First-principles data

When the (110) facet of InTa3 (P4/mmm) (7.2 Å film) is calculated with r²SCAN+D3(BJ), the vacuum work function is 4.74 eV.
When the (110) facet of GaCoIrSc (F-43m) (10.7 Å film) is calculated with LDA (remark: doubtful), the vacuum work function is 4.21 eV.
When the (100) facet of Sn4Ni (P4/nbm) (9.4 Å film) is calculated with HSE03, the vacuum work function is 4.35 eV.
When the (11-20) facet of AlCrTiC (P-6m2) (7.3 Å film) is calculated with LDA (remark: doubtful: the result may owe much to the strain of another method's geometry), the vacuum work function is 3.49 eV.